First-principles data

At the DFT-HSE06 level, Zr3TaPt4Pd8 (space group I4/mmm) shows a heat of formation of -0.93 eV/atom.
At the PET-OMAD-S (machine-learned potential) level, Au4Ga3Pb3 (space group P3m1) shows a heat of formation of -0.11 eV/atom.
According to DFT (LDA), Hf5Zn2Al (space group I4/mmm) (remark: doubtful: it includes the strain energy of another functional's geometry) has a heat of formation of -0.22 eV/atom.
According to r²SCAN-L, Mn2FeMoO6 (space group R3) (remark: doubtful: it includes the strain energy of another functional's geometry) has a heat of formation of -1.77 eV/atom.
According to OFR2, CrSi (space group P213) has a heat of formation of -0.21 eV/atom. In the lab, it shows a formation enthalpy of -13.1 kcal/mol (298 K).
According to DFT-r2SCAN, MnCoS2 (space group P-4m2) (remark: doubtful: it includes the strain energy of another functional's geometry) has a heat of formation of -0.46 eV/atom.
At the DFT (LDA) level, Zr2TiS2Se4 (space group P3m1) (remark: doubtful: it includes the strain energy of another functional's geometry) shows a heat of formation of -1.46 eV/atom.
According to DFT-HSE06, Ca2CoPtN (space group P4/mmm) has a heat of formation of -0.53 eV/atom.
According to PET-MAD-S 1.6 (machine-learned potential), Ta6TiRu (space group I4/mmm) has a heat of formation of -0.14 eV/atom.
According to DFT-r2SCAN, Mn5Pt4Au (space group P4/mmm) (FM state) has a heat of formation of -0.60 eV/atom.
According to DFT-PBEsol, Si4AsN3O2 (space group P1) (P1 ordering, 42% unlike pairs) has a heat of formation of -1.33 eV/atom.
At the MS1 level, Nb2MoAl (space group P42/mmc) shows a heat of formation of -0.14 eV/atom.
At the DFT-PBEsol level, cubic Pb2ScTaO6 (space group Fm-3m) shows a heat of formation of -2.42 eV/atom.
At the r²SCAN+rVV10 level, NbCu4 (space group R-3m) (remark: doubtful: it includes the strain energy of another functional's geometry) shows a heat of formation of 0.16 eV/atom.
According to DFT-r2SCAN, Ru3Cu2 (space group R-3m) has a heat of formation of 0.25 eV/atom.
According to DFT-PBEsol, ordered Si2.5Ge0.5Sb4 (space group Cc) has a heat of formation of 0.29 eV/atom.
At the TM level, ordered TiS0.5Se1.5 (space group P2/m) (remark: doubtful: it includes the strain energy of another functional's geometry) shows a heat of formation of -1.10 eV/atom.
According to DFT-HSE06, Pb3Be2S5 (space group I4/mmm) has a heat of formation of -0.41 eV/atom.
At the DFT-HSE06 level, Y2CoIr2Au (space group C2/m) shows a heat of formation of -0.73 eV/atom.
At the DFT-r2SCAN level, AuAlOSe (space group P4/nmm) (remark: doubtful: it includes the strain energy of another functional's geometry) shows a heat of formation of -0.98 eV/atom.
According to r²SCAN+rVV10, Pb2BiNbO6 (space group R3) has a heat of formation of -1.90 eV/atom.
At the DFT-r2SCAN level, PtAu5 (space group C2/m) shows a heat of formation of 0.01 eV/atom.
At the DFT (LDA) level, Ru3CoNi4 (space group P4/mmm) (remark: doubtful: it includes the strain energy of another functional's geometry) shows a heat of formation of 0.15 eV/atom.
At the DFT-PBEsol level, ordered ZnSe0.2Te0.8 (space group I-4m2) shows a heat of formation of -0.44 eV/atom.